Calculated properties

Task: estimate the HSE06 result for KBaBiF₆ in P3.
Answer: formation energy -3.10 eV/atom

Task: estimate the r²SCAN+rVV10 result for aluminium cyclohexaphosphate (AlP₃O₉).
Answer: formation energy -2.58 eV/atom

Task: estimate the PBE result for NiFeS₁₅ in P1.
Answer: formation energy -0.06 eV/atom

Task: estimate the PBE result for KMnBr₂Cl₂ in R3̄.
Answer: formation energy -1.18 eV/atom

Q: What does r2SCAN give for Li5SeS2 in C2/m?
A: The formation energy is -1.34 eV/atom.

Task: estimate the r2SCAN result for Cs₄Pb₄Sn₅ in I4mm.
Answer: formation energy -0.30 eV/atom

Q: What does PBE give for MgMnO₂ in R3̄m?
A: The formation energy is -1.95 eV/atom.

Q: What does r2SCAN give for SrEuPt₂ in Cmcm?
A: The formation energy is -0.90 eV/atom.